Simulation summary

[r2SCAN+rVV10] InAs(110) surface without adsorbates, reaction H2 → H* + H* (dissociative adsorption), periodic surface cell, 1.57 nm²: Bader charge of the reacting In atom at the transition state = 0.85 e, Bader charge of the reacting As atom at the transition state = -0.62 e
[HSE06 on r2SCAN geometries] ZnSe (F-43m) with I replacing 3.12% of the Se atoms (6.9×10²⁰ cm⁻³), without spin-orbit coupling, periodic arrangement of neutral dopant atoms, undoped bulk r2SCAN cell dimensions (remark: not checked against measurements): folding-corrected band slope dE/dk at the Fermi surface relative to the undoped band's = 1.01, unfolded spectral weight at the Fermi level = 97 %, proportion of the band's wavefunction weight on I sites at E = EF = 1.2 %, host band weight on the substitution site before doping (at the Fermi surface) = 1.8 %
[LAK on r2SCAN geometries] AlP (F-43m) with Si on 1.56% of the Al sites (3.8×10²⁰ cm⁻³), periodic array of neutral dopants, at the undoped r2SCAN lattice, no spin-orbit coupling (remark: not checked against measurements): folding-corrected band slope dE/dk at the Fermi surface relative to the undoped band's = 0.96, unfolded spectral weight at the Fermi level = 92 %, proportion of the band's wavefunction weight on Si sites at E = EF = 4.7 %, host band weight on the substitution site before doping (at the Fermi surface) = 0.9 %
[HSE06-D3//r2SCAN+rVV10] ZrCp(NMe2)3 adsorbed on bare bixbyite Y2O3(111), coverage 0.52 per nm², intact (remark: not checked against measurements): adsorption energy E_ads (negative = exothermic) = -3.23 eV
[r2SCAN ΔSCF on r2SCAN+rVV10 geometries] Ta₂O₅ (amorphous, 4.7 surface OH per nm²), surface O atom (bonded to H and Ta, and to Ti of the adsorbate; 1.1 Å below the adsorbate-free surface's top heavy atom) beside the adsorbed product of the step O-Ti(NMe2)3* + H2O → O-Ti(NMe2)2(OH)* + HNMe2 (earlier: Ti(NMe2)4 binds at O-H and loses NMe2 as HNMe2), adsorption density 0.79 nm⁻² (remark: its lab check passed, but had no case like this; one small patch, and a learned potential made the glass; the surface is metastable, as it has a lower form; the product may have lower forms): O 1s binding energy (referenced to the vacuum level of the adsorbate-free surface, calibrated to one measured line) = 536.38 eV, O 1s BE shift from the substrate signal = 1.14 eV, O 1s core-level shift excluding final-state screening, relative to the same line of the substrate = 0.16 eV, ΔBE_final(O 1s) vs. substrate peak = 0.98 eV
[LAK on r2SCAN geometries] amorphous indium-gallium oxide (1:1 In:Ga), O atom (bonded to 3 In and 1 Ga; 3.02 Å from the defect) at an O vacancy (charge +2; the missing O was bonded to 2 In and 1 Ga; nearest metals In at 1.9 Å, In at 2.3 Å, Ga at 2.6 Å, Ga at 3.1 Å and In at 3.2 Å) (remark: such values missed their lab check; a learned potential made the glass): ¹⁷O quadrupolar coupling constant C_Q = 2.76 MHz
[LAK on r2SCAN geometries] amorphous indium-zinc oxide (1:3 In:Zn), Zn atom (bonded to 4 O; 2.87 Å from the defect) at two interstitial H from a split H2 (charge 0; as one H on metal and a hydroxyl; the metals nearest to either H are Zn at 1.6 Å, Zn at 1.7 Å, Zn at 2.5 Å, Zn at 2.5 Å and In at 2.7 Å) (remark: such values missed their lab check; a learned potential made the glass; includes a lasting rearrangement of the glass): zinc-67 quadrupolar coupling C_Q = 23.5 MHz
[r2SCAN+rVV10] a shorted capacitor of polar (Pca21) Hf0.5Zr0.5O2 (001) between O-ended RuO2(100) electrodes, 8 cation planes thick, ordered alloy, rutile RuO2 strained to fit the film, abrupt single-domain model, polarization counted from cubic fluorite, with 1/2 H added for each outermost cation at its top interface, polarized toward the top interface (remark: not checked against measurements; an electrode reconstructed; an energy is sensitive to spin; the reference film became distorted at an interface; includes any change in the interface's reconstruction): energy of H addition to the stoichiometric interface, relative to H₂ at 0 K, uncorrected = -0.82 eV per H added